Simulation summary

Formula & Case & Theory & Remark & log10 of the site-normalized net reaction rate in s⁻¹ at 150 °C, with competing channels neglected & log10 of the site-normalized net reaction rate in s⁻¹ at 250 °C, with competing channels neglected & log10 of the site-normalized net reaction rate in s⁻¹ at 350 °C, with competing channels neglected \\
\hline
clean TiN(100) surface & reaction RuCp2 → C10H9Ru* + H* (by C-H scission, on the surface's metal atoms; RuCp2 = bis(cyclopentadienyl)ruthenium) at a full inhibitor layer of butylphosphonic acid (bound by BuPO3H2 → PC4H10O3* + ½ H2; 5.6 per nm²), A = 1.78 nm², P = 10 Pa & transition-state theory on r²SCAN+rVV10 & not checked against measurements; a surface atom is drawn up, over an unknown barrier; from a constrained structure, not a true saddle; its electronic state is in doubt; the final products' energy is unknown; with estimated vibrations & -124.4 & -100.6 & -84.4 \\